clean GaAs(110) surface under +3.0% in-plane strain, neutral Al atom on Ga's site, in-plane supercell area 1.44 nm²; r2SCAN+rVV10; average distance from the aluminum atom in the uppermost atomic layer to the host atoms bonded to it: 2.45 Å; average Al–host bond length for Al in the second atomic layer: 2.49 Å; mean Al–host bond distance with Al in the 3rd atomic layer: 2.49 Å; average bond length between Al and its host neighbors in the fourth atomic layer: 2.48 Å; mean distance from aluminum in the sixth atomic layer to its bonded host neighbours: 2.49 Å